{"formula": "Co2NiSi6", "sg": "Cmmm", "xc": "PET-OMAD-S (machine-learned potential)", "energy relative to the ordered I4/mmm structure [meV/atom]": -3.481}
{"formula": "Zr₂Ag", "sg": "#63", "xc": "PBEsol", "remark": "doubtful: it includes the strain energy of another functional's geometry", "energy relative to the ordered I4/mmm structure [meV/atom]": 108.5}
{"formula": "Ti2NbN3", "sg": "Cmmm", "xc": "r²SCAN", "remark": "doubtful: it includes the strain energy of another functional's geometry", "energy relative to the ordered I4/mmm structure [meV/atom]": -5.077}
{"formula": "Sc3AlN4", "sg": "Cmmm", "xc": "r²SCAN", "remark": "doubtful: it includes the strain energy of another functional's geometry", "energy relative to the ordered I4/mmm structure [meV/atom]": -20.13}